1. SnPbSTe (Amm2, orthorhombic): PET-OMat-S (machine-learned potential) (remark: doubtful: it includes the strain energy of another functional's geometry) formation energy -0.30 eV per atom
2. Mn₂NaO₄ (Pnma, orthorhombic): PBE+U formation energy -1.99 eV per atom
3. B20 MnSi: optB88-vdW (remark: doubtful: it includes the strain energy of another functional's geometry) formation energy -0.36 eV per atom [experimental value: formation enthalpy = -14.48 kcal/mol (298 K)]
4. Heusler InFeCo₂: DFT-PBEsol formation energy 0.05 eV per atom
5. HfSnSi₂O₈ (Pmmm, orthorhombic): MACE-MPA-0 (machine-learned potential) formation energy -2.53 eV per atom
6. Cu₁₇Pd₄Mn₇ (P4mm, tetragonal): DFT-PBE formation energy 0.02 eV per atom
7. TaHoEu₂O₆ (P2₁/c, monoclinic): PBE+U formation energy -3.60 eV per atom
8. NbTiBa₂O₆ (P4/mmm, tetragonal): DFT-PBEsol formation energy -3.09 eV per atom
9. Re₂W (Fmmm, orthorhombic): DFT-PBEsol formation energy 0.20 eV per atom
10. AlGaPt (R-3m, rhombohedral): RPBE (remark: doubtful: it includes the strain energy of another functional's geometry) formation energy -0.66 eV per atom
11. SnHfO₄ (R-3m, rhombohedral): DFT-PBE formation energy -2.36 eV per atom
12. Fe₂PF (R-3m, rhombohedral): DFT-PBEsol (remark: doubtful: the cell's symmetry or starting geometry may have kept it from a lower structure) formation energy -0.47 eV per atom
13. AlScGa₂O₆ (R3, rhombohedral), ordered R3 structure with 88% unlike-atom pairs: DFT-PBEsol formation energy -2.62 eV per atom
14. NbTi₇N₈ (C2/m, monoclinic): DFT-PBEsol formation energy -1.83 eV per atom
15. TaInSe₄ (Cmmm, orthorhombic): r2SCAN+SOC (remark: doubtful: it includes the strain energy of another functional's geometry) formation energy -0.60 eV per atom
16. Al₇Sn (P4/mmm, tetragonal): DFT-r2SCAN formation energy 0.12 eV per atom
17. SnPd₂Li (Fm-3m, cubic): PET-MAD-S 1.6 (machine-learned potential) formation energy -0.65 eV per atom
18. MoN (F-43m, cubic): DFT-PBEsol formation energy -0.18 eV per atom [experimental value: MoN (phase not stated): formation enthalpy = -70 kJ/mol]
19. Cu₇GeO₈ (Cm, monoclinic): DFT-r2SCAN (remark: doubtful: it includes the strain energy of another functional's geometry) formation energy -0.66 eV per atom
20. FeCoMn2B4 (Pm): DFT-PBE (remark: doubtful: it includes the strain energy of another functional's geometry) formation energy -0.41 eV per atom
21. ordered Ga₀.₇₅Al₀.₂₅Sb₀.₅As₀.₅ (Cm, monoclinic): DFT-PBEsol formation energy -0.21 eV per atom
22. Nb3Ir (Pm-3n): DFT-PBEsol formation energy -0.44 eV per atom
23. CrZrNbN₃ (I4mm, tetragonal): DFT-PBEsol (remark: doubtful: it includes the strain energy of another functional's geometry) formation energy -1.41 eV per atom
24. Fe2PtNi5 (P4/mmm): SevenNet-l3i5 (machine-learned potential) formation energy -0.10 eV per atom